Computed values

Within GGA-PBEsol, tetragonal Fe₃Ni₅ in #123 (external pressure of 3 GPa) is found to have a net magnetization of 1.3 μB/atom. monoclinic CrSb₃Se₆S₂ in #12 was studied in rev-vdW-DF2, where its formation energy per atom equals -0.3 eV atom⁻¹.